| crystal | symmetry | system | theory | remark | result |
|---|---|---|---|---|---|
| rhodium metal | Fm-3m | free-standing [110] nanowire (d = 1.67 nm), 43 atoms per repeat | RPBE on rescaled r2SCAN geometries | this method missed its lab check on elements' work functions | WF 4.75 eV |
| aqueous cleavage of the Si-Si bond of SiH(OH)-Si on an edge of a ten-atom silicon cage capped with H, as on a (100) face (a cluster model of silicon), by water (helped by H3PO4) | - | 3 further explicit waters, etchant at 1 mol/L, associative path | ωB97M-V/C-PCM//B3LYP-D4 | this method missed its lab check | Δ‡G at 25 °C (greatest increase from the reactants or any preceding local minimum) 106.0 kJ mol⁻¹; lg(k/s⁻¹) per bond from Eyring theory at 25 °C and c(etchant) = 1 mol/L -5.8 |
| gas-phase abstraction pathway from Si(CH3)4 + H to Si(CH2)(CH3)3 + H2 | - | - | transition-state theory with Eckart tunneling on PW6B95-D3(BJ)//ωB97X-D3(BJ) | - | common logarithm of the high-pressure limiting rate coefficient in cm³ molecule⁻¹ s⁻¹ at 100 °C -13.7; common logarithm of the high-pressure limiting rate coefficient in cm³ molecule⁻¹ s⁻¹ at 200 °C -12.9; common logarithm of the high-pressure limiting rate coefficient in cm³ molecule⁻¹ s⁻¹ at 300 °C -12.3; common logarithm of the high-pressure limiting rate coefficient in cm³ molecule⁻¹ s⁻¹ at 400 °C -11.9 |
| o-phase Hf0.5Zr0.5O2(100) on an amorphous SiO2 layer | - | Zr atom (bonded to 6 O at 2.02 to 2.33 Å; 2.3 Å from the defect's centre; 1.5 Å into the orthorhombic Hf0.5Zr0.5O2 from the interface) at an O vacancy (charge 0; 0.4 Å into the orthorhombic Hf0.5Zr0.5O2 from the interface) in a stack | r2SCAN ΔSCF on HSE06 geometries | atoms' shifts narrowly missed their lab check; one small model of the interface; the alloy is an ordered stand-in | Zr 3d core-level binding-energy shift relative to the mean line inside the defect-free orthorhombic Hf0.5Zr0.5O2 0.11 eV |
| fluorinated monoclinic HfO2(-111) surface with 18.3 F atoms per nm² | - | one impact of a neutral 25 eV He atom, incident along the normal, aimed at a point 0.1 Å from the highest Hf atom, on a line that passes 0.54 Å from F 1.8 Å above the top and 0.10 Å from Hf at the top, slab at 0 K, depths below the host's highest atom, negative above it | r2SCAN molecular dynamics | one trajectory, not a mean | shortest projectile–atom distance in the 0.4 fs snapshot 2.77 Å; shortest projectile–atom distance in the 2.2 fs snapshot 2.14 Å; shortest projectile–atom distance in the 4.1 fs snapshot 1.52 Å; shortest projectile–atom distance in the 6.2 fs snapshot 1.00 Å; shortest projectile–atom distance in the 7.2 fs snapshot 0.92 Å; shortest projectile–atom distance in the 9.4 fs snapshot 1.30 Å |
| (2×2)-O_hcp/Ru(0001) at θ_O = 0.25 | - | surface Ru atom (bonded to H, O and 9 Ru; 1.1 Å below the adsorbate-free surface's top heavy atom) beside the adsorbed product of the step MeOH → OMe* + H* (MeOH dissociates at a bond to H), coverage 0.99 per nm² | r2SCAN ΔSCF on r2SCAN+rVV10 geometries | the product may have lower forms | BE(Ru 3d5/2) relative to the Fermi edge with single-line experimental calibration 280.00 eV; Ru 3d5/2 binding energy shift relative to the substrate peak 0.01 eV; Ru 3d5/2 initial-state shift vs. the substrate line 0.10 eV; ΔBE_final(Ru 3d5/2) vs. substrate peak -0.09 eV |
| the reaction Zr(CH3O)* → Zr* + CH3O* on Al-terminated D023-ZrAl3(110) | - | - | rev-vdW-DF2 | - | Zr-O bond length in the transition state (breaking bond) 3.07 Å; transition-state imaginary-mode wavenumber with immobile slab atoms, sign dropped 161 cm^-1; Bader charge on the adsorbate in the transition state (net) -0.29 e; change in forward activation energy on including zero-point energy -0.02 eV |
| otherwise H-terminated Si(001)-2×1 | - | band of the antisymmetric Si-C stretch of C bonded to four Si (mixed with the rock of SiH3 bonded to C; the lower in wavenumber of 2 such; 2 modes per cell) at the reacting site after the step Si2H6(g) → SiH3* + SiH3* (at the two atoms of one dimer (bare Si and bare C)), 2.4 nm² cell | r2SCAN+rVV10 | the product may have lower forms; less sure, as it couples to atoms that were held | contrib. of named motion to band 45 % |
| hexagonal lanthana | P-3m1 | Zr–H defect pair (Zr_{La}–H_{i}), charge +1, spin 1/2, about C1 symmetry, nucleus: O with 1 H at 1.02 Å and 5 La at 2.47 to 2.94 Å, 1.02 Å from the atom with the most spin | r2SCAN on HSE06 geometries | this charge is never the stable one; in a test radical the isotropic part was over 25% off the all-electron value | ¹⁷O isotropic hyperfine coupling constant -115 MHz; anisotropic ¹⁷O hyperfine coupling constant b (A∥ = a + 2b) -16.6 MHz |
| surface reaction (CH3)2NNH2(ads) → N(CH3)2(ads) + NH2(ads) on PF3-covered Ir(111) (2.9 PF3 per nm²) | - | 1.03 nm² cell | harmonic transition-state theory on rev-vdW-DF2 | this method missed its lab check on clean surfaces' barriers; any barrier to entering the layer is left out; may be too fast, as any rise to the separated fragments isn't counted | log10 γ (reaction probability per gas-phase collision with the surface, no blocking by the layer, 300 °C) 0.0 |
| amorphous InGaZnO4 surface with 6.9 OH groups per nm² | - | band of the O-H stretch of weakly hydrogen-bonded OH bonded to Ga and W (one mode per cell) at the reacting site after the step O-H* + WF6 → O-WF5* + HF, 1.2 nm² cell | PBEsol | one small patch, and a learned potential made the glass; the product may have lower forms | average bond length for the stretching mode 0.983 Å |
| crystalline BP (F-43m) containing 3.12 S_P impurities per hundred P sites (1.3×10²¹ cm⁻³) | - | periodic array of neutral dopants, at the undoped r2SCAN lattice, no spin-orbit coupling | LAK on r2SCAN geometries | not checked against measurements | doping-induced valence band edge shift (aligned at the host cores) -0.082 eV; spectral weight P_Km(k) of the valence band edge state 99 %; S contribution to the valence band maximum 1.1 %; E_C(doped) − E_C(undoped) with the host cores aligned -0.096 eV; CBM spectral weight 97 %; S share of the CB edge 4.7 % |